gas-phase reaction [AlBr3]2 → 2 AlBr3 / ωB97M(2)//PBE0-D3(BJ) / dissociation enthalpy at 298 K: 113.7 kJ/mol
bare Cu(111), reaction SiMe3(NHSiMe3) → SiMe3* + NHSiMe3* (SiMe3(NHSiMe3) = hexamethyldisilazane), 0.88 nm² cell / r²SCAN+rVV10 (remark: crowded by its periodic images) / Si-N distance at the transition state (a bond that the reaction breaks): 2.09 Å / lower bound on the transition state's imaginary frequency: 94 cm-1
dissociation of gaseous NbCl$_5$(OH$_2$) into NbCl$_5$ and H$_2$O / ωB97M-V//ωB97X-D3(BJ) (remark: not checked against measurements) / bond dissociation energy at 0 K: 0.66 eV
tetragonal (P42/nmc) HfO2 with Ge on 18.8% of the cation sites, stress-free, one quasi-random Hf26Ge6O64 cell / DFT-PBEsol (remark: the same calculation in r2SCAN+rVV10 missed its lab check; the monoclinic phase is strongly distorted; the tetragonal cell is distorted, and is tetragonal only on average) / energy relative to the monoclinic phase: 22.8 meV per formula unit
cubic Sc2O3 in Ia-3, N on O's site next to interstitial H, charge 0, C1 symmetry, local vibrational mode: the 2nd highest of 2, a bend or wag of H across its bond to N / RPBE at r²SCAN's lattice / harmonic wavenumber: 913 cm-1
neutral Co atom interacting with a neutral Cs atom in vacuum, lowest state found, referenced to the free atoms / scalar-relativistic CCSD(T) (remark: not checked against measurements; less sure, as one determinant describes the pair poorly) / interaction energy (1.8 Å apart): 4.257 eV / interaction energy (2 Å apart): 1.638 eV
amorphous InGaZnO4 of low density (4.75 g/cm³), Zn atom (bonded to 4 O at 1.90 to 2.10 Å), defect-free, quenched sample 2 / DFT-r2SCAN (remark: such values missed their lab check; a learned potential made the glass) / quadrupole coupling C_Q of ⁶⁷Zn: 34.1 MHz / field-gradient asymmetry η: 0.89
O/Al(110) with 17.8 O atoms nm⁻² adsorbed on the originally clean surface, lateral cell area of 0.90 nm² / r²SCAN+rVV10 (remark: a rebuilt layer, which a real surface needn't reach; from a provisional projection) / mean ICOHP of the intact back bonds to Al before the modification (lifted surface Al bonded to 4 O of the added atoms): -2.36 eV / mean ICOHP of the intact back bonds to Al after the modification (lifted surface Al bonded to 4 O of the added atoms): -0.64 eV
P42/nmc tetragonal Hf$_{0.5}$Zr$_{0.5}$O$_2$ containing 3.12% gallium and 3.12% tantalum on the metal sites, fully relaxed, single Hf$_{15}$Zr$_{15}$GaTaO$_{64}$ SQS / DFT-HSE06 (remark: not checked against measurements) / mean optical permittivity: 4.59
first transition state for Si-N bond cleavage in the silicon nitride cluster model Si(NH$_2$)$_2$F-NHSiH$_3$ by HF in water, 4 further explicit waters, etchant at 1 mol/L, associative path; at this point: Si-F forms / B3LYP-D4/C-PCM / Si-N distance (bond to the leaving group): 1.687 Å / magnitude of the imaginary frequency: 88 cm-1 / Si-F distance (forming bond): 2.751 Å / angle between the forming bond and the bond to the leaving group: 73 degrees
SiN(C(CH$_3$)(NCH$_3$))(CH$_3$) adsorbed on the Si-terminated (111) surface of CoSi$_2$ / rev-vdW-DF2 (remark: this method missed its lab check) / formation energy (against CH4(g), NH3(g), SiH4(g) and H2(g)): 2.27 eV
amorphous In-Ga-Zn oxide (In:Ga:Zn = 3:2:1), O atom (bonded to 3 In and 1 Ga at 1.88 to 2.27 Å), defect-free, quenched sample 1 / DFT-r2SCAN (remark: such values missed their lab check; a learned potential made the glass; the sign means little, as η is near 1) / quadrupole coupling C_Q of ¹⁷O: 1.78 MHz / field-gradient asymmetry η: 0.97